Simulation summary

Calculations on a (11-20)-oriented surface of GaAl3N3As (P3m1, No. 156) (8.2 Å slab) with HSE03+SOC yield an electron affinity of 3.59 eV. Calculations on a (11-20)-oriented surface of BaCaS2 (P6_3/mmc, No. 194) (10.4 Å slab) with HISS yield an electron affinity of 1.41 eV. Calculations on a (100)-oriented surface of Pb4SnTe5 (I4/mmm, No. 139) (9.1 Å slab) with HSE06 yield an electron affinity of 3.70 eV. With r2SCAN+D3(BJ)-ATM, we obtain for a nanosheet of HfP2O6F2 (P-3m1, No. 164) (thickness 1 layer) an electron affinity of 2.74 eV. Calculations on a (100)-oriented surface of Mg2Cd3Te5 (Imm2, No. 44) (4.6 Å slab) with WC yield an electron affinity of 3.00 eV. With N12-SX, we obtain for the (110) surface of Cu2SnS2Se (Cmc21) (5.8 Å film) an electron affinity of 4.02 eV. With PBEsol, we obtain for the (001) surface of KSbF6 (Fm-3m) (13.6 Å film) an electron affinity of 4.31 eV. Calculations on the (010) surface of Cs2Tl3Cl5 (C2/m) (4.6 Å film) with r2SCAN yield an electron affinity of 0.93 eV. Calculations on a (11-20)-oriented surface of diindium trisulfide (R-3c, No. 167) (6.6 Å slab) with PBEsol yield an electron affinity of 5.28 eV. Calculations on a (010)-oriented surface of MgCuInTe3 (Cm, No. 8) (6.6 Å slab) with LDA yield an electron affinity of 4.25 eV. With r2SCAN+D3(BJ)-ATM+SOC, we obtain for the (001) surface of GeTe2 (C2/c) (20.1 Å film) an electron affinity of 5.02 eV. Calculations on a (100)-oriented surface of BaSrCdPBi (Cmc2_1, No. 36) (9.2 Å slab) with HSE06 yield an electron affinity of 2.79 eV. Calculations on a sheet of HfPt4S2Se8 (Cm) (2 layers) with HSEsol (remark: doubtful) yield an electron affinity of 4.65 eV. With HSE03, we obtain for Fe on the Pd site (Fe(Pd)) in a sheet of PdGeS3 (sublattice concentration 1/4) (remark: doubtful) an electron affinity of 4.56 eV. With PBEsol+D3, we obtain for the (010) surface of SrCaHgAs2 (Cmc21) (17.0 Å film) an electron affinity of 2.01 eV. Calculations on a (110)-oriented surface of HgPb2Br4 (C2/m, No. 12) (4.2 Å slab) with HSEsol yield an electron affinity of 3.79 eV.